DFT results

Crystal & Symmetry & Theory & Remark & Formation energy [eV/atom] \\
\hline
RaO2 & C2/m & LAK & doubtful: it includes the strain energy of another functional's geometry & -2.0 \\
SnGe5Si2 & I-4, #82 & r2SCAN+SOC & doubtful: it includes the strain energy of another functional's geometry & 0.0 \\
magnesium mercury oxide (Mg5HgO6) & P-6m2, #187 & DFT (PBEsol) & - & -2.2 \\
Sn2GePb5 & Cmm2, #35 & DFT (PBEsol) & - & 0.2 \\
Cu-In compound Cu5In & P-62m, #189 & AM05 & - & 0.0 \\
FrNS3 & R3m, #160 & MS-B86bl & doubtful: it includes the strain energy of another functional's geometry & 0.1 \\
Y2Au3Zn & R-3m & N12 & - & -0.5 \\
CdGePSb & I212121 & HSE06 hybrid DFT & - & 0.0 \\
hafnium vanadium tungsten nitride (HfV2WN4) & Pmm2, #25 & r2SCAN+rVV10 & doubtful: it includes the strain energy of another functional's geometry & -1.2 \\
Ta-W-Rh compound TaW5Rh2 & P-4m2, #115 & r2SCAN meta-GGA & - & 0.0 \\
Cd3Al3Sb3SO2 & Cm, #8 & DFT (PBEsol) & - & -0.6 \\
Mo-Ni compound MoNi4 & R-3m, #166 & AM05 & doubtful: it includes the strain energy of another functional's geometry & 0.1 \\
In5Ga3Sb8 & R3m & PET-OMAD-S (machine-learned potential) & - & -0.1 \\
Y-Ti-W-Ir compound YTiWIr2 & I-4m2, #119 & PET-OMat-S (machine-learned potential) & - & -0.6 \\
silver copper oxide (AgCuO2) & Pmmm, #47 & DFT (PBEsol) & - & -0.4 \\
barium indium oxide (Ba3InO) & Pm-3m, #221 & BEEF-vdW & - & -1.3 \\
potassium lithium scandium bromide (K2LiScBr6) & I4/m, #87 & BEEF-vdW & - & -1.9 \\
SnAs2S2Te2 & R3m, #160 & r2SCAN-L & doubtful: it includes the strain energy of another functional's geometry & -0.1 \\
RbCrTeS & Cm, #8 & PET-OMat-S (machine-learned potential) & - & -0.7 \\
Mg3La3AlGa2Si3 & C2, #5 & HSE06 hybrid DFT & - & -0.5 \\
WVS2Se2 & P3m1, #156 & DFT-LDA & doubtful: it includes the strain energy of another functional's geometry & -0.8 \\
In4BP3Sb2 & Cm, #8 & DFT (PBEsol) & - & 0.0 \\
Mg2SbH & P4/nmm, #129 & HSE06 hybrid DFT & doubtful: it includes the strain energy of another functional's geometry & -0.2 \\
cesium sodium phosphide (CsNa2P) & Pmmn, #59 & AM05 & - & -0.2 \\